[TASK] N_O point defect close to the interface of amorphous Al2O3 on amorphous InGaZn4O7, 1.0 Å deep in the a-InGaZn4O7 layer measured from interface 1, bonded to 1 Al, 2 Ga and 1 Zn (remark: one site in one model; shallow levels aren't counted; includes a wider rearrangement of the stack): stable charge with the Fermi level at the VBM of amorphous InGaZn4O7 = 3 e, stable charge with the Fermi level at the CBM of amorphous InGaZn4O7 = -1 e
[DFT-HSE06] In_Hf point defect close to the interface of amorphous HfO2 on amorphous InGaZn4O7, layer: amorphous HfO2, distance from interface 2: 1.1 Å, bonded atoms: 6 O (remark: one site in one model; shallow levels aren't counted): stable charge with the Fermi level at the VBM of amorphous InGaZn4O7 = 1 e, stable charge with the Fermi level at the CBM of amorphous InGaZn4O7 = -1 e